- Mo1 Si2 Ti1(100) surface (Pmn2₁), slab thickness = 7.9 Å: r2SCAN+rVV10 (remark: doubtful: it includes the strain energy of another functional's geometry) surface energy σ 2.26 J m-2
- C11b niobium disilicide(001) surface (I4/mmm), slab thickness = 8.2 Å: GGA-PBEsol (remark: doubtful: it includes the strain energy of another functional's geometry) surface energy σ 2.04 J m-2
- ordered Cd₀.₅Zn₀.₅Se₀.₅Te₀.₅(112̄0) surface (P3m1), slab thickness = 8.5 Å: GGA-PBEsol surface energy σ 0.15 J m-2
- C54 TiSi2 (Fddd), (001) surface, 10.6 Å film: GGA-PBEsol (remark: doubtful: it includes the strain energy of another functional's geometry) surface energy σ 2.12 J m-2
- Cd2 Te3 Zn1(010) surface (Imm2), slab thickness = 6.7 Å: GGA-PBEsol surface energy σ 0.31 J m-2
- B2 CoTi (Pm-3m), (110) surface, 12.7 Å film: EAM (force field) surface energy σ 1.70 J m-2
- Al3 Ir1(111) surface (Pm3̄m), slab thickness = 6.7 Å: GGA-PBEsol (remark: doubtful: the k-mesh, or the interpolation on it, may be too coarse) surface energy σ 1.11 J m-2
- Cd1 Mg1 Te3 Zn1(112̄0) surface (P3m1), slab thickness = 6.8 Å: PBE+D3 (remark: doubtful: it includes the strain energy of another functional's geometry) surface energy σ 0.40 J m-2
- Al1 Au1(010) surface (P2₁/m), slab thickness = 8.7 Å: PET-OMat-S (machine-learned potential) surface energy σ 0.98 J m-2
- Ge2 Ni1 Ru1(010) surface (Pmn2₁), slab thickness = 5.6 Å: GGA-PBEsol surface energy σ 2.49 J m-2
- Ge1 Ni1 Ti1(001) surface (Pnma), slab thickness = 10.6 Å: DFT-LDA (remark: doubtful: it includes the strain energy of another functional's geometry) surface energy σ 2.79 J m-2
- zinc-blende cadmium telluride(110) surface (F4̄3m), slab thickness = 14.0 Å: PBE+D3 (remark: doubtful: it includes the strain energy of another functional's geometry) surface energy σ 0.34 J m-2
- Co2 Fe1(112̄0) surface (P6̄m2), slab thickness = 7.3 Å: PET-OMat-S (machine-learned potential) surface energy σ 2.37 J m-2
- Pb4SSe2Te (C2/m), (100) surface, 14.2 Å film: MACE-MPA-0 (machine-learned potential) surface energy σ 0.29 J m-2
- MoOS (F-43m), (110) surface, 9.8 Å film: RPBE (remark: doubtful: it includes the strain energy of another functional's geometry) surface energy σ -0.13 J m-2
- C2 Si1 W1(112̄0) surface (R3m), slab thickness = 4.6 Å: WC (remark: doubtful: it includes the strain energy of another functional's geometry) surface energy σ 2.27 J m-2